crystal & space group & functional & DD-r2SCANH minimum direct gap minus fundamental gap [eV] \\
\hline
Ba2BiScO5 & I4mm & DD-r2SCANH with spin-orbit coupling & 0.43 \\
Ga2TeS2 & I41md & DD-r2SCANH with spin-orbit coupling & 0.08 \\
Sr3Ga2Se6 & C2/c & DD-r2SCANH with spin-orbit coupling & 0.00 \\
CdSiSe2S & C2221 & DD-r2SCANH with spin-orbit coupling & 0.02 \\
KSiPTe & Cc & DD-r2SCANH with spin-orbit coupling & 0.14 \\
Cs2CaTe2 & Ibam & DD-r2SCANH with spin-orbit coupling & 0.29 \\
indium oxide hydroxide (InO(OH)) & Pmn21 & DD-r2SCANH with spin-orbit coupling & 0.00 \\
CsCuO & Cmcm & DD-r2SCANH with spin-orbit coupling & 0.02 \\
RbHg(CO3)F & P-6 & DD-r2SCANH with spin-orbit coupling & 1.19 \\
lithium calcium germanate (Li2CaGeO4) & I-42m & DD-r2SCANH with spin-orbit coupling & 0.02 \\
niobium oxide phosphate (NbO(PO4)) & P4/n & DD-r2SCANH with spin-orbit coupling & 0.18 \\
Cs3LaI4Br2 & P-4 & DD-r2SCANH with spin-orbit coupling & 0.00 \\